Calculated properties

the aqueous [Mg(NH3)(OH)(H2O)4]⁺ ion (octahedral, S = 0) was studied in B3LYP-D4/C-PCM with no outer waters, where its Mg–NH3 bond length equals 2.185 angstrom, its r(Mg-OH) equals 1.969 angstrom, its minimum Mg–O(H2O) bond distance equals 2.141 angstrom and its longest Mg–O(H2O) bond equals 2.151 angstrom.